Calculated properties

Compound	Space group	Theory	Effective mass of electrons in the (001) plane [mₑ]	me*[001] [mₑ]
CaSnF6	P312	DFT-r2SCAN	0.76	0.71